First-principles data

orthorhombic strontium copper bismuth antimonide (Sr4Cu4BiSb3) (space group Imm2, no. 44) | r2SCAN+D3(BJ)-ATM | formation energy referenced to the P63/mmc phases of SrCuBi and SrCuSb: 1.499 meV per atom